LC-ωPBE-D3(BJ)/SMD//B3LYP-D4 predicts that the 2HF-mediated cleavage of the Si–N bond in the SiO_xN_y cluster Si(OSiH3)(NH2)2–NHSiH3 in aqueous solution (with 3 extra water molecules treated explicitly, 1 mol L⁻¹ preassembled etchant, via an associative pathway) (remark: this method missed its lab check) has a Gibbs energy of the reactant complex relative to the separated reactants (25 °C) of -4.1 kJ/mol, a Gibbs energy of the first transition state relative to the separated reactants (Si-F forms, 25 °C) of 4.7 kJ/mol, a Gibbs energy of the first intermediate relative to the separated reactants (adduct, 25 °C) of -41.6 kJ/mol, a Gibbs energy of the second transition state relative to the separated reactants (2 H transfers, 25 °C) of -41.0 kJ/mol, a Gibbs energy of the second intermediate relative to the separated reactants (adduct, 25 °C) of -62.3 kJ/mol and a Gibbs energy of the third transition state relative to the separated reactants (Si-O forms, 25 °C) of -40.7 kJ/mol.
ωB97M-V/C-PCM//B3LYP-D4 predicts that aqueous hydrolysis of the silicon–nitrogen bond by H2O in silicon nitride modeled as the SiF3-NHSi(OH)3 cluster (extra explicit H2O: 3, medium: pure water, mechanism: associative) (remark: this method missed its lab check) has a Gibbs energy of the reactant complex relative to the separated reactants (25 °C) of 8.7 kJ/mol, a Gibbs energy of the first transition state relative to the separated reactants (Si-O forms, 25 °C) of 21.6 kJ/mol, a Gibbs energy of the first intermediate relative to the separated reactants (adduct, 25 °C) of 7.9 kJ/mol, a Gibbs energy of the second intermediate relative to the separated reactants (adduct, 25 °C) of 20.8 kJ/mol, a Gibbs energy of the third transition state relative to the separated reactants (H transfer, 25 °C) of 25.9 kJ/mol and a Gibbs energy of the third intermediate relative to the separated reactants (adduct, 25 °C) of -12.5 kJ/mol.
DLPNO-CCSD(T)/CBS//B3LYP-D4 plus ωB97M-V/SMD solvation gives the aqueous cleavage of the Si-P bond of SiH2(OH)-PH2 (a cluster model of phosphorus-doped silicon) by F⁻ with NH4⁺ (with 3 extra water molecules treated explicitly, 1 mol L⁻¹ preassembled etchant, via an associative pathway) (remark: this method missed its lab check) a Gibbs energy of the reactant complex relative to the separated reactants (25 °C) of 21.3 kJ/mol, a Gibbs energy of the first transition state relative to the separated reactants (Si-F forms, 25 °C) of 42.7 kJ/mol, a Gibbs energy of the first intermediate relative to the separated reactants (adduct, 25 °C) of 35.0 kJ/mol, a Gibbs energy of the second transition state relative to the separated reactants (Si-P breaks, 25 °C) of 45.9 kJ/mol, a Gibbs energy of the second intermediate relative to the separated reactants (with the bond broken and a new group on the center, 25 °C) of 25.8 kJ/mol and a Gibbs energy of the product complex relative to the separated reactants (25 °C) of -50.9 kJ/mol.
LC-ωPBE-D3(BJ)/SMD//B3LYP-D4 gives the oxidation of the Si–Si bond in the silicon cluster model SiH2(SiH3)-SiH3 by HO2⁻ in aqueous solution (multistep oxidation pathway, [etchant] = 1 M, without additional explicit water) (remark: this method missed its lab check; with so few waters the separated reactants lie too high, so the etchant seems too reactive) a Gibbs energy of the reactant complex relative to the separated reactants (25 °C) of 24.8 kJ/mol, a Gibbs energy of the first intermediate relative to the separated reactants (with the bond whole, 25 °C) of -1.0 kJ/mol, a Gibbs energy of the second transition state relative to the separated reactants (Si-O forms and Si-O breaks, 25 °C) of 27.2 kJ/mol, a Gibbs energy of the second intermediate relative to the separated reactants (adduct, 25 °C) of 1.0 kJ/mol, a Gibbs energy of the third transition state relative to the separated reactants (Si-O forms, Si-Si breaks and O-O breaks, 25 °C) of 44.4 kJ/mol and a Gibbs energy of the product complex relative to the separated reactants (25 °C) of -498.1 kJ/mol.
LC-ωPBE-D3(BJ)/SMD//B3LYP-D4 gives the Si-Si cleavage reaction between F⁻(aq) and the Si(SiH3)F2-SiH3 cluster model of silicon (with 1 more explicit water and 1 M etchant, adduct-forming associative path) (remark: this method missed its lab check; with so few waters the separated reactants lie too high, so the etchant seems too reactive) a Gibbs energy of the reactant complex relative to the separated reactants (25 °C) of 29.7 kJ/mol, a Gibbs energy of the first intermediate relative to the separated reactants (adduct, 25 °C) of -48.0 kJ/mol, a Gibbs energy of the second intermediate relative to the separated reactants (with the bond broken and a new group on the center, 25 °C) of 31.1 kJ/mol and a Gibbs energy of the product complex relative to the separated reactants (25 °C) of -149.4 kJ/mol.
DLPNO-CCSD(T)/CBS//B3LYP-D4 plus ωB97M-V/SMD solvation predicts that the aqueous cleavage of the Si-H bond of Si(SiH3)3-H (a cluster model of silicon) by OH⁻ (no further explicit waters, etchant at 1 mol/L, associative path) (remark: this method missed its lab check; with so few waters the separated reactants lie too high, so the etchant seems too reactive) has a Gibbs energy of the reactant complex relative to the separated reactants (25 °C) of 17.6 kJ/mol, a Gibbs energy of the intermediate relative to the separated reactants (adduct, 25 °C) of -7.5 kJ/mol, a Gibbs energy of the second transition state relative to the separated reactants (Si-H breaks and H transfer, 25 °C) of 37.0 kJ/mol and a Gibbs energy of the product complex relative to the separated reactants (25 °C) of -71.7 kJ/mol.
ωB97M-V/C-PCM//B3LYP-D4 gives H3O⁺-assisted cleavage of the Ga–N bond by HF in water for the Ga(OH)2(H2O)-NHGa(OH)2(H2O) cluster model of GaN (route starting with metal binding of the new group, in 1 M pre-associated etchant with 3 extra explicit solvent waters) (remark: this method missed its lab check; includes the metal's uptake of water; the metal may hold too few waters; forms with a further bridge, which can be much lower, were left out) a Gibbs energy of the reactant complex relative to the separated reactants (25 °C) of -63.3 kJ/mol, a Gibbs energy of the first transition state relative to the separated reactants (Ga-F forms, 25 °C) of -17.8 kJ/mol, a Gibbs energy of the intermediate relative to the separated reactants (with the bond whole and a new group other than water on the metal, 25 °C) of -84.9 kJ/mol and a Gibbs energy of the product complex relative to the separated reactants (25 °C) of -99.4 kJ/mol.
ωB97M-V/C-PCM//B3LYP-D4 predicts that low-k OSG Si-O scission by 2 HF (aqueous, cluster model Si(CH3)(OH)2-OSi(OH)3) (with 3 extra water molecules treated explicitly, 1 mol L⁻¹ preassembled etchant, via an associative pathway) (remark: this method missed its lab check) has a Gibbs energy of the reactant complex relative to the separated reactants (25 °C) of 24.1 kJ/mol, a Gibbs energy of the first transition state relative to the separated reactants (Si-F forms, 25 °C) of 72.1 kJ/mol, a Gibbs energy of the intermediate relative to the separated reactants (adduct, 25 °C) of 66.7 kJ/mol and a Gibbs energy of the product complex relative to the separated reactants (25 °C) of 10.3 kJ/mol.
r²SCAN-D4/SMD//B3LYP-D4 predicts that the aqueous cleavage of the Si-O bond of SiF3-OSi(CH3)3 (a cluster model of a silylated oxide or low-k film) by water (extra explicit H2O: 3, medium: pure water, mechanism: associative) (remark: this method missed its lab check) has a Gibbs energy of the reactant complex relative to the separated reactants (25 °C) of 26.2 kJ/mol, a Gibbs energy of the first intermediate relative to the separated reactants (adduct, 25 °C) of 18.3 kJ/mol, a Gibbs energy of the second intermediate relative to the separated reactants (adduct, 25 °C) of 14.6 kJ/mol, a Gibbs energy of the third intermediate relative to the separated reactants (adduct, 25 °C) of 22.4 kJ/mol and a Gibbs energy of the fourth transition state relative to the separated reactants (Si-O breaks, 25 °C) of 38.5 kJ/mol.
LC-ωPBE-D3(BJ)/SMD//B3LYP-D4 gives Si–O scission in Si(OH)2F-OH by H2F3⁻(aq) (associative pathway, 3 additional explicit waters, etchant concentration 1 mol/L) (remark: this method missed its lab check) a Gibbs energy of the reactant complex relative to the separated reactants (25 °C) of 4.7 kJ/mol, a Gibbs energy of the first transition state relative to the separated reactants (Si-F forms, 25 °C) of 39.1 kJ/mol, a Gibbs energy of the first intermediate relative to the separated reactants (adduct, 25 °C) of 6.9 kJ/mol, a Gibbs energy of the second transition state relative to the separated reactants (3 H transfers, 25 °C) of 22.5 kJ/mol, a Gibbs energy of the second intermediate relative to the separated reactants (adduct, 25 °C) of 15.9 kJ/mol and a Gibbs energy of the third transition state relative to the separated reactants (Si-O breaks, 25 °C) of 28.0 kJ/mol.
ωB97M-V/SMD//B3LYP-D4 predicts that Ti–O bond cleavage in TiF3-OTi(OH)3 (a cluster model of TiO2) by F⁻ in aqueous solution (with 3 extra explicit water molecules and 1 M etchant, route where the new group first attaches to the metal) (remark: this method missed its lab check; includes the metal's uptake of water; the metal may hold too few waters; forms with a further bridge, which can be much lower, were left out) has a Gibbs energy of the reactant complex relative to the separated reactants (25 °C) of -40.6 kJ/mol, a Gibbs energy of the first transition state relative to the separated reactants (Ti-F forms and H transfer, 25 °C) of -16.5 kJ/mol, a Gibbs energy of the first intermediate relative to the separated reactants (with the bond whole and a new group other than water on the metal, 25 °C) of -74.7 kJ/mol and a Gibbs energy of the second intermediate relative to the separated reactants (with the bond whole and a new group other than water on the metal, 25 °C) of -55.5 kJ/mol.
ωB97M-V/C-PCM//B3LYP-D4 gives the aqueous cleavage of the In-O bond of In(OH)2(H2O)-OIn(OH)2(H2O) (a cluster model of In2O3) by HO2⁻ (keeping its O-O bond) (3 further explicit waters, etchant at 1 mol/L, a path on which the metal first binds the new group) (remark: this method missed its lab check; includes the metal's uptake of water; the metal may hold too few waters; forms with a further bridge, which can be much lower, were left out) a Gibbs energy of the reactant complex relative to the separated reactants (25 °C) of -115.6 kJ/mol, a Gibbs energy of the first transition state relative to the separated reactants (In-O forms, 25 °C) of -96.7 kJ/mol, a Gibbs energy of the first intermediate relative to the separated reactants (with the bond whole and a new group other than water on the metal, 25 °C) of -106.2 kJ/mol, a Gibbs energy of the third transition state relative to the separated reactants (In-O breaks, 25 °C) of -73.0 kJ/mol and a Gibbs energy of the product complex relative to the separated reactants (25 °C) of -79.1 kJ/mol.
ωB97M-V/SMD//B3LYP-D4 gives Al-N bond breaking by acid hydrolysis (H3O⁺, aqueous) in the AlF2(H2O)-NHAl(OH)2(H2O) cluster model of AlN (hydrolysis reaction, 3 additional explicit waters, etchant concentration 1 mol/L) (remark: this method missed its lab check; includes the metal's uptake of water; the metal may hold too few waters; forms with a further bridge, which can be much lower, were left out) a Gibbs energy of the reactant complex relative to the separated reactants (25 °C) of -37.2 kJ/mol, a Gibbs energy of the transition state relative to the separated reactants (Al-N breaks, 25 °C) of 25.3 kJ/mol and a Gibbs energy of the product complex relative to the separated reactants (25 °C) of -91.0 kJ/mol.
ωB97M-V/SMD//B3LYP-D4 gives H3O⁺-assisted cleavage of the Zr–O bond by HF in water for the Zr(OH)F2-OZr(OH)3 cluster model of ZrO2 (route starting with metal binding of the new group, in 1 M pre-associated etchant with 3 extra explicit solvent waters) (remark: this method missed its lab check; includes the metal's uptake of water; the metal may hold too few waters; forms with a further bridge, which can be much lower, were left out) a Gibbs energy of the reactant complex relative to the separated reactants (25 °C) of -148.1 kJ/mol, a Gibbs energy of the first transition state relative to the separated reactants (Zr-F forms, 25 °C) of -120.8 kJ/mol, a Gibbs energy of the first intermediate relative to the separated reactants (with the bond whole and a new group other than water on the metal, 25 °C) of -185.4 kJ/mol, a Gibbs energy of the second transition state relative to the separated reactants (2 H transfers, 25 °C) of -139.9 kJ/mol, a Gibbs energy of the second intermediate relative to the separated reactants (with the bond whole and a new group other than water on the metal, 25 °C) of -190.8 kJ/mol and a Gibbs energy of the third transition state relative to the separated reactants (Zr-O breaks, 25 °C) of -135.9 kJ/mol.
r²SCAN-D4/SMD//B3LYP-D4 gives Al–N bond cleavage in Al(NH2)2(NH3)-NHAl(NH2)2(NH3) (a cluster model of AlN) by OH⁻ in aqueous solution (hydrolysis reaction, 3 additional explicit waters, etchant concentration 1 mol/L) (remark: this method missed its lab check; a structure keeps a stray imaginary mode; includes the metal's uptake of water; the metal may hold too few waters; forms with a further bridge, which can be much lower, were left out) a Gibbs energy of the reactant complex relative to the separated reactants (25 °C) of -128.1 kJ/mol.
LC-ωPBE-D3(BJ)/SMD//B3LYP-D4 gives the aqueous cleavage of the Si-N bond of Si(OH)F2-NHSiH3 (a cluster model of silicon nitride) by HF with HCl (3 further explicit waters, etchant at 1 mol/L, its parts already together, associative path) (remark: this method missed its lab check) a Gibbs energy of the reactant complex relative to the separated reactants (25 °C) of 22.7 kJ/mol, a Gibbs energy of the first transition state relative to the separated reactants (Si-F forms and H transfer, 25 °C) of 46.3 kJ/mol, a Gibbs energy of the intermediate relative to the separated reactants (adduct, 25 °C) of -20.7 kJ/mol and a Gibbs energy of the product complex relative to the separated reactants (25 °C) of -48.3 kJ/mol.
ωB97M-V/SMD//B3LYP-D4 gives the aqueous cleavage of the Si-O bond of Si(C2H5)(CH3)2-OSiH3 (a cluster model of a silylated oxide or low-k film) by HF2⁻ (3 further explicit waters, etchant at 1 mol/L, associative path) (remark: this method missed its lab check) a Gibbs energy of the reactant complex relative to the separated reactants (25 °C) of 26.0 kJ/mol, a Gibbs energy of the first transition state relative to the separated reactants (Si-F forms, 25 °C) of 86.1 kJ/mol, a Gibbs energy of the intermediate relative to the separated reactants (adduct, 25 °C) of 76.6 kJ/mol, a Gibbs energy of the second transition state relative to the separated reactants (Si-O breaks and H transfer, 25 °C) of 79.4 kJ/mol and a Gibbs energy of the product complex relative to the separated reactants (25 °C) of 25.1 kJ/mol.
ωB97M-V/SMD//B3LYP-D4 predicts that the Si-Si cleavage reaction between F⁻(aq) and the SiH2(SiH3)-SiH3 cluster model of silicon (associative pathway, 6 additional explicit waters, etchant concentration 1 mol/L) (remark: this method missed its lab check) has a Gibbs energy of the reactant complex relative to the separated reactants (25 °C) of 24.4 kJ/mol, a Gibbs energy of the first transition state relative to the separated reactants (Si-F forms, 25 °C) of 57.9 kJ/mol, a Gibbs energy of the first intermediate relative to the separated reactants (adduct, 25 °C) of 48.4 kJ/mol, a Gibbs energy of the second intermediate relative to the separated reactants (with the bond broken and a new group on the center, 25 °C) of 85.9 kJ/mol, a Gibbs energy of the third intermediate relative to the separated reactants (with the bond broken and a new group on the center, 25 °C) of 82.4 kJ/mol and a Gibbs energy of the fourth transition state relative to the separated reactants (2 H transfers, 25 °C) of 100.3 kJ/mol.
LC-ωPBE-D3(BJ)/SMD//B3LYP-D4 predicts that In–P bond cleavage in In(OH)2(H2O)-PH2 (a cluster model of InP) by OH⁻ in aqueous solution (hydrolysis reaction, 2 additional explicit waters, etchant concentration 1 mol/L) (remark: this method missed its lab check; includes the metal's uptake of water; the metal may hold too few waters) has a Gibbs energy of the reactant complex relative to the separated reactants (25 °C) of -42.1 kJ/mol, a Gibbs energy of the first transition state relative to the separated reactants (In-P breaks, 25 °C) of 67.5 kJ/mol, a Gibbs energy of the intermediate relative to the separated reactants (with the bond broken and no new group other than water on the metal, 25 °C) of 53.0 kJ/mol, a Gibbs energy of the second transition state relative to the separated reactants (H transfer, 25 °C) of 57.1 kJ/mol and a Gibbs energy of the product complex relative to the separated reactants (25 °C) of -12.3 kJ/mol.
LC-ωPBE-D3(BJ)/SMD//B3LYP-D4 predicts that the aqueous cleavage of the Si-O bond of Si(OH)3-OSO2OH (a cluster model of SiO2 in sulfuric acid) by HO2⁻ (keeping its O-O bond) (associative pathway, 3 additional explicit waters, etchant concentration 1 mol/L) (remark: this method missed its lab check) has a Gibbs energy of the reactant complex relative to the separated reactants (25 °C) of -126.1 kJ/mol, a Gibbs energy of the first transition state relative to the separated reactants (Si-O forms, 25 °C) of -87.2 kJ/mol, a Gibbs energy of the first intermediate relative to the separated reactants (adduct, 25 °C) of -92.3 kJ/mol, a Gibbs energy of the second transition state relative to the separated reactants (2 H transfers, 25 °C) of -90.4 kJ/mol, a Gibbs energy of the second intermediate relative to the separated reactants (adduct, 25 °C) of -91.1 kJ/mol and a Gibbs energy of the third transition state relative to the separated reactants (Si-O breaks, 25 °C) of -79.8 kJ/mol.
r²SCAN-D4/SMD//B3LYP-D4 gives the aqueous cleavage of the Si-O bond of Si(CH3)F2-OSiH3 (a cluster model of a low-k organosilicate) by acid hydrolysis with H3O⁺ (3 further explicit waters, etchant at 1 mol/L, associative path) (remark: this method missed its lab check; probably too high, as the hydronium must stay beside the bond) a Gibbs energy of the reactant complex relative to the separated reactants (25 °C) of 36.1 kJ/mol, a Gibbs energy of the first intermediate relative to the separated reactants (adduct, 25 °C) of 82.8 kJ/mol, a Gibbs energy of the second transition state relative to the separated reactants (H transfer, 25 °C) of 89.4 kJ/mol, a Gibbs energy of the second intermediate relative to the separated reactants (adduct, 25 °C) of 83.2 kJ/mol and a Gibbs energy of the product complex relative to the separated reactants (25 °C) of 51.1 kJ/mol.
PBE0-D3(BJ)/SMD//B3LYP-D4 gives the wet-etch step in which HF in water breaks the Ga-N bond of the GaN cluster model GaCl2(H2O)-NHGa(OH)2(H2O) (with 3 extra explicit water molecules and 1 M etchant, route where the new group first attaches to the metal) (remark: this method missed its lab check; includes the metal's uptake of water; the metal may hold too few waters; forms with a further bridge, which can be much lower, were left out) a Gibbs energy of the reactant complex relative to the separated reactants (25 °C) of -3.8 kJ/mol, a Gibbs energy of the first transition state relative to the separated reactants (Ga-F forms, 25 °C) of 24.6 kJ/mol, a Gibbs energy of the intermediate relative to the separated reactants (with the bond whole and a new group other than water on the metal, 25 °C) of -19.7 kJ/mol, a Gibbs energy of the second transition state relative to the separated reactants (Ga-N breaks, 25 °C) of 44.5 kJ/mol and a Gibbs energy of the product complex relative to the separated reactants (25 °C) of -38.2 kJ/mol.
ωB97M-V/C-PCM//B3LYP-D4 predicts that Si–O bond scission in Si(CH3)(OH)2–OSiH3 (low-k SiCOH cluster model) by H3PO4 together with H3O⁺ in water (with 3 extra water molecules treated explicitly, 1 mol L⁻¹ preassembled etchant, via an associative pathway) (remark: this method missed its lab check) has a Gibbs energy of the reactant complex relative to the separated reactants (25 °C) of 21.4 kJ/mol, a Gibbs energy of the first transition state relative to the separated reactants (Si-O forms and H transfer, 25 °C) of 95.2 kJ/mol, a Gibbs energy of the intermediate relative to the separated reactants (adduct, 25 °C) of 91.2 kJ/mol, a Gibbs energy of the second transition state relative to the separated reactants (Si-O breaks and H transfer, 25 °C) of 89.9 kJ/mol and a Gibbs energy of the product complex relative to the separated reactants (25 °C) of 46.1 kJ/mol.
r²SCAN-D4/SMD//B3LYP-D4 predicts that aqueous-phase Si–N bond breaking by NH3 in silicon nitride modeled by the Si(OH)3-NH2 cluster (associative pathway, 3 additional explicit waters, etchant concentration 1 mol/L) (remark: this method missed its lab check) has a Gibbs energy of the reactant complex relative to the separated reactants (25 °C) of 5.3 kJ/mol, a Gibbs energy of the first transition state relative to the separated reactants (Si-N forms, 25 °C) of 41.6 kJ/mol, a Gibbs energy of the intermediate relative to the separated reactants (adduct, 25 °C) of 24.5 kJ/mol, a Gibbs energy of the second transition state relative to the separated reactants (Si-N breaks, 25 °C) of 42.2 kJ/mol and a Gibbs energy of the product complex relative to the separated reactants (25 °C) of -6.0 kJ/mol.
ωB97M-V/C-PCM//B3LYP-D4 gives the aqueous cleavage of the Si-H bond of SiH2(GeH3)-H (a cluster model of SiGe) by F⁻ with NH4⁺ (3 further explicit waters, etchant at 1 mol/L, its parts already together, associative path) (remark: this method missed its lab check) a Gibbs energy of the reactant complex relative to the separated reactants (25 °C) of 47.0 kJ/mol, a Gibbs energy of the first transition state relative to the separated reactants (Si-F forms, 25 °C) of 66.8 kJ/mol, a Gibbs energy of the intermediate relative to the separated reactants (adduct, 25 °C) of 44.2 kJ/mol, a Gibbs energy of the second transition state relative to the separated reactants (Si-H breaks and H transfer, 25 °C) of 96.1 kJ/mol and a Gibbs energy of the product complex relative to the separated reactants (25 °C) of -28.0 kJ/mol.
LC-ωPBE-D3(BJ)/SMD//B3LYP-D4 predicts that the aqueous cleavage of the Si-Ge bond of SiH3-GeH3 (a cluster model of SiGe) by OH⁻ with N(CH3)4⁺ (3 further explicit waters, etchant at 1 mol/L, its parts already together, associative path) (remark: this method missed its lab check) has a Gibbs energy of the reactant complex relative to the separated reactants (25 °C) of 23.7 kJ/mol, a Gibbs energy of the first transition state relative to the separated reactants (Si-O forms, 25 °C) of 49.6 kJ/mol, a Gibbs energy of the first intermediate relative to the separated reactants (adduct, 25 °C) of 29.2 kJ/mol, a Gibbs energy of the second intermediate relative to the separated reactants (with the bond broken and a new group on the center, 25 °C) of 22.8 kJ/mol, a Gibbs energy of the third transition state relative to the separated reactants (H transfer, 25 °C) of 23.6 kJ/mol and a Gibbs energy of the product complex relative to the separated reactants (25 °C) of -57.7 kJ/mol.
PBE0-D3(BJ)/SMD//B3LYP-D4 gives silicon oxidation by aqueous H2O2 in the cluster approximation (Si-Si bond of Si(OH)3-SiH2SiH3) (3 additional explicit water molecules, 1 M etchant, stepwise oxidation) (remark: this method missed its lab check) a Gibbs energy of the reactant complex relative to the separated reactants (25 °C) of 15.0 kJ/mol, a Gibbs energy of the first transition state relative to the separated reactants (Si-O forms and H transfer, 25 °C) of 65.7 kJ/mol, a Gibbs energy of the intermediate relative to the separated reactants (adduct, 25 °C) of 64.4 kJ/mol, a Gibbs energy of the second transition state relative to the separated reactants (Si-O forms, Si-Si breaks, O-O breaks and H transfer, 25 °C) of 87.5 kJ/mol and a Gibbs energy of the product complex relative to the separated reactants (25 °C) of -505.3 kJ/mol.
ωB97M-V/C-PCM//B3LYP-D4 predicts that the wet-etch step in which H3PO4 in water breaks the Mo-O bond of the MoO3 cluster model MoO2(OH)-OMoO2OH (with 4 extra explicit water molecules and 1 M etchant, route where the new group first attaches to the metal) (remark: this method missed its lab check; includes the metal's uptake of water; the metal may hold too few waters; forms with a further bridge, which can be much lower, were left out) has a Gibbs energy of the reactant complex relative to the separated reactants (25 °C) of 0.5 kJ/mol, a Gibbs energy of the first transition state relative to the separated reactants (Mo-O forms, 25 °C) of -0.7 kJ/mol, a Gibbs energy of the first intermediate relative to the separated reactants (with the bond whole and a new group other than water on the metal, 25 °C) of -39.4 kJ/mol, a Gibbs energy of the second transition state relative to the separated reactants (H transfer, 25 °C) of -5.2 kJ/mol, a Gibbs energy of the second intermediate relative to the separated reactants (with the bond whole and a new group other than water on the metal, 25 °C) of -15.9 kJ/mol and a Gibbs energy of the third transition state relative to the separated reactants (Mo-O breaks, 25 °C) of 18.8 kJ/mol.
ωB97M-V/C-PCM//B3LYP-D4 predicts that Ge-Ge bond cleavage in Ge(GeH3)(OH)2-GeH3 (a cluster model of germanium) by HF2⁻ in aqueous solution (associative pathway, 6 additional explicit waters, etchant concentration 1 mol/L) (remark: this method missed its lab check) has a Gibbs energy of the reactant complex relative to the separated reactants (25 °C) of 10.8 kJ/mol, a Gibbs energy of the first transition state relative to the separated reactants (Ge-F forms and 2 H transfers, 25 °C) of 62.6 kJ/mol, a Gibbs energy of the first intermediate relative to the separated reactants (adduct, 25 °C) of 38.1 kJ/mol, a Gibbs energy of the second transition state relative to the separated reactants (Ge-Ge breaks, 25 °C) of 121.1 kJ/mol, a Gibbs energy of the second intermediate relative to the separated reactants (with the bond broken and a new group on the center, 25 °C) of 110.3 kJ/mol and a Gibbs energy of the product complex relative to the separated reactants (25 °C) of 8.1 kJ/mol.
LC-ωPBE-D3(BJ)/SMD//B3LYP-D4 gives aqueous-phase Si–N bond breaking by HF in silicon nitride modeled by the Si(NH2)2(OH)-NHSiH3 cluster (without additional explicit water molecules, etchant 1 mol L⁻¹, associative route) (remark: this method missed its lab check) a Gibbs energy of the reactant complex relative to the separated reactants (25 °C) of -15.4 kJ/mol, a Gibbs energy of the first transition state relative to the separated reactants (Si-F forms, 25 °C) of 10.2 kJ/mol, a Gibbs energy of the first intermediate relative to the separated reactants (adduct, 25 °C) of -73.5 kJ/mol, a Gibbs energy of the second transition state relative to the separated reactants (H transfer, 25 °C) of 40.4 kJ/mol, a Gibbs energy of the second intermediate relative to the separated reactants (adduct, 25 °C) of -7.4 kJ/mol and a Gibbs energy of the third transition state relative to the separated reactants (Si-N breaks, 25 °C) of 1.1 kJ/mol.
PBE0-D3(BJ)/SMD//B3LYP-D4 predicts that Si–O bond cleavage in Si(OSiH3)(OH)2-OSiH3 (a cluster model of SiO2) by HF2⁻ in aqueous solution (without additional explicit water molecules, etchant 1 mol L⁻¹, associative route) (remark: this method missed its lab check; with so few waters the separated reactants lie too high, so the etchant seems too reactive) has a Gibbs energy of the reactant complex relative to the separated reactants (25 °C) of -6.7 kJ/mol, a Gibbs energy of the first transition state relative to the separated reactants (Si-F forms, 25 °C) of 34.8 kJ/mol, a Gibbs energy of the intermediate relative to the separated reactants (adduct, 25 °C) of 21.9 kJ/mol, a Gibbs energy of the second transition state relative to the separated reactants (Si-O breaks and H transfer, 25 °C) of 37.6 kJ/mol and a Gibbs energy of the product complex relative to the separated reactants (25 °C) of 2.1 kJ/mol.
r²SCAN-D4/SMD//B3LYP-D4 predicts that Ga-O bond breaking by acid hydrolysis (H3O⁺, aqueous) in the Ga(OH)2(H2O)-OGa(OH)2(H2O) cluster model of Ga2O3 (hydrolysis reaction, 3 additional explicit waters, etchant concentration 1 mol/L) (remark: this method missed its lab check; includes the metal's uptake of water; the metal may hold too few waters; forms with a further bridge, which can be much lower, were left out) has a Gibbs energy of the reactant complex relative to the separated reactants (25 °C) of -28.7 kJ/mol, a Gibbs energy of the transition state relative to the separated reactants (Ga-O breaks, 25 °C) of 5.5 kJ/mol and a Gibbs energy of the product complex relative to the separated reactants (25 °C) of -14.0 kJ/mol.